{"compound": "Li4NI", "space_group": "P4/nmm, #129", "method": "rVV10", "remark": "without LO-TO splitting", "highest zone-center phonon [cm⁻¹]": 708}